DFT results

We ran PBE+D3(BJ) on Ta2SSe3 [R3m] (-1.5% biaxial strain in the (0001) plane) and found that its strain component in the direction normal to (0001) is 0.531 %.
When CoPdSe₂ [R3̄m] (biaxially strained by +1.2% in the (0001) plane) is calculated with GGA-PBE, the strain component in the direction normal to (0001) is -0.624 %.
We ran PBE+D3(BJ) on MoNbS₄ [P6̄m2] (biaxially strained by +2% in the (0001) plane) and found that its strain component in the direction normal to (0001) is -0.441 %.
We ran r²SCAN on In₂Ca [P6₃/mmc] (biaxially strained by +2.4% in the (0001) plane) and found that its strain component in the direction normal to (0001) is -1.103 %.